DFT results

We ran PBEsol ΔSCF on r2SCAN+rVV10 geometries on a Br atom (bonded to Si, and to Ir of the surface; one of 3 alike) of intact adsorbed SiBr4 on Ir(111), with a quarter layer of O in fcc hollows (2×2) (coverage 0.98 per nm²) (remark: its lab check passed, but had no case like this; at best metastable, as a reacted form is lower) and found that its E_B(Br 3d5/2) (E_F = 0, calibrated to one experimental line) is 68.74 eV.